a-HfO<sub>2</sub> surface, OH coverage 6.7 nm⁻², reaction O-H* + Ta(NtBu)(NEt2)3 → O-Ta(NtBu)(NEt2)2* + HNEt2 (first ligand exchange), A = 1.19 nm² per surface cell by RPBE//r2SCAN+rVV10 (remark: not checked against measurements; one patch of a glass that a learned potential made; other bonds change too) -> reaction energy from separated reactants to separated products -0.82 eV, energy change from separated reactants to products still adsorbed on the surface 0.45 eV, product desorption energy -1.27 eV